First-principles data

Within rev-vdW-DF2, the reaction ZrF4(g) + 2 Si2H6(g) → ZrSi2(s) + 2 SiF2(g) + 6 H2(g) (remark: this method missed its lab check, putting depositions too far uphill) is found to have a ΔE_elec of reaction of 1.54 eV, a ΔG_rxn (200 °C, each gas at 1 bar) of -1.36 eV, a ΔG_rxn (300 °C, each gas at 1 bar) of -1.90 eV and a ΔG_rxn (400 °C, each gas at 1 bar) of -2.45 eV.
Within HSE06 ΔSCF, a Si atom (bonded to 4 O at 1.59 to 1.74 Å; 0.0 Å from the defect's centre; 0.6 Å into the amorphous SiO2 from the interface) at a regular Si atom (as a self-trapping site) (charge +2; 0.6 Å into the amorphous SiO2 from the interface) in a stack of m-HfO2(001)/a-SiO2 heterostructure (remark: atoms' shifts narrowly missed their lab check; one small model of the interface; the frozen core made Si's shifts 12% too large in test molecules) is found to have a Si 2p core-level shift relative to the same atom in the defect-free structure of 1.43 eV.
Within ωB97X-D3(BJ), the gas-phase reaction CuI + (CH3)3CNH2 → Cu((CH3)3CNH) + HI is found to have a Cu–I bond distance (reacting bond, first reactant) of 2.37 Å, a Mayer bond order of the first reactant's reacting copper–iodine bond of 1.04, a q(Cu) (Hirshfeld, reactant 1) of 0.36 e, a reacting H-N bond distance in reactant 2 of 1.02 Å and a Mayer bond order (MBO) of the reactive H–N bond in the second reactant of 0.99.
an O vacancy with added H near the interface of Al2O3 on Ge(001) (0.4 Å into the amorphous Al2O3 from interface 1, the upper (001) face of Ge against Al2O3) was studied in HISS (remark: one site in one model; includes a wider rearrangement of the stack; not checked against measurements), where its binding energy relative to an isolated H atom with the Fermi level at the Ge valence band maximum (positive = bound) equals 3.97 eV and its H detachment energy to a free atom (electron chemical potential at Ge midgap, positive if bound) equals 3.50 eV.
Within r2SCAN+rVV10, the reaction La-O + NH3 → La-NH2 + H-O of one molecule with one La-O bond in a-La2Si2O7 (at one 2.16 Å bond picked for a low transition state and for a low product, with the attacked La bonded to 6 O, and the leaving O to 3 La at angles of 127° and 138° to the bond, at the transition state) (remark: a learned potential made the glass; the attacked bond doesn't fully break) is found to have a d(La–O) between the attacked and leaving atoms of 2.45 Å, a separation between the La under attack and the incoming molecule's N of 2.48 Å, a N(molecule)–H(transferred) distance of 1.62 Å and a distance between the leaving-group oxygen and the transferring hydrogen of 1.05 Å.
In(CN)(H2O)5²⁺ (aq) (octahedral, singlet, ligand bound by 1 C; ligand, in any protonation state: cyanide) was studied in B3LYP-D4/C-PCM with no outer waters, where its bond length r(O-H) at the H bearing the most positive charge equals 0.974 Å, its zero-point energy (ZPE) equals 344.1 kJ/mol and its In coordination number equals 6.
a single cobalt adatom at a close-packed step of Ag(100) was studied in transition-state theory on r2SCAN+rVV10 (remark: this method missed its lab check on barriers), where its intralayer hop rate per path on the terrace, 25 °C equals 26 s⁻¹, its intralayer hop rate per path on the terrace, 100 °C equals 4500 s⁻¹, its intralayer hop rate per path on the terrace, 250 °C equals 1.6e+06 s⁻¹ and its intralayer hop rate per path on the terrace, 400 °C equals 4.1e+07 s⁻¹.
The silver-vacancy pair (Ag(Zn)–V(Zn)) in zinc-blende ZnS (ground-state structure at each charge state q) was studied in hybrid DFT (HSE06) (remark: the pair may not be bound; an unsure charge correction; not checked against measurements), where its ΔV_rel (q = -3, E_F = E_V) equals 2.0 Å³ and its defect relaxation volume in charge state -3 at E_F = E_CBM equals -28.3 Å³.